Simulation summary

When ScNiIr (space group Imma) is calculated with r2SCAN, the magnitude of e²qQ/h at the Ni site is 10.1 MHz and the position of the highest-frequency peak in the nickel NQR spectrum is 5.06 MHz.
We ran GW (G0W0 from r²SCAN) on Y3NbO7 (space group P-1) and found that its calculated direct gap E_g^dir is 5.06 eV, its quasiparticle weight at the valence band maximum is 0.77, its quasiparticle weight at the conduction band minimum is 0.79, its calculated band gap including spin-orbit coupling is 4.99 eV and its calculated minimum direct band gap with spin-orbit coupling is 5.05 eV.